## ordered Al0.4In0.4Ga0.2As0.4Sb0.6 in Pm
GGA-PBE results
remark: doubtful: it includes the strain energy of another functional's geometry
enthalpy of mixing ΔH_mix from the Cm end members In4GaAs2Sb3 and Al4GaAs2Sb3: 8.603 meV/atom